Simulation summary

bare TiN(100), surface Ti atom (bonded to 5 N, and to N of the adsorbate; 0.1 Å below the adsorbate-free surface's top heavy atom) beside reacted N2O (split into N2 (on Ti) and O (on Ti)), coverage 0.86 per nm²; RPBE ΔSCF on r²SCAN+rVV10 geometries (remark: its lab check passed, but had no case like this; its calibration, in a metal, may not carry over; other products may be lower); Ti 2p3/2 BE (vs. E_F, one-point calibration to experiment) 454.74 eV
clean C54 TiSi2(001) surface, surface Ti atom (bonded to 8 Si, and to F of the adsorbate; level with the adsorbate-free surface's top heavy atom) beside intact adsorbed HF, 0.64 nm⁻² coverage; r²SCAN ΔSCF on r²SCAN+rVV10 geometries (remark: its lab check passed, but had no case like this; the thin slab distorts; the surface is metastable, as it has a lower form; its calibration, in a metal, may not carry over); Ti 2p3/2 BE (vs. E_F, one-point calibration to experiment) 454.00 eV